In<sub>2</sub>AlP<sub>3</sub> (P3m1, trigonal)
functional: PBEsol
formation energy from the elements: -0.31 eV atom⁻¹

WMoTe<sub>4</sub> (Pmn2<sub>1</sub>, orthorhombic)
functional: PET-OMat-S (machine-learned potential)
remark: doubtful: it includes the strain energy of another functional's geometry
formation energy from the elements: -0.15 eV atom⁻¹